Task: estimate the r²SCAN+rVV10//rev-vdW-DF2 result for the reaction Rh(CH2CHCHCH2)(Cp)* + O* → Rh(CH2CHCHCH)(Cp)* + OH* on Rh(100) (remark: the same calculation in rev-vdW-DF2 missed its lab check; an adsorbate's ring lies on the surface, and has nearly left its metal).
Answer: Ea relative to separately adsorbed reactants 1.25 eV

Task: estimate the RPBE//rev-vdW-DF2 result for the reaction cyclo[CCCH2CH2CCCH2CH2]* + O* → cyclo[CCCH2CH2CCCH2CH]* + OH* on Ir(100).
Answer: Ea relative to separately adsorbed reactants 1.16 eV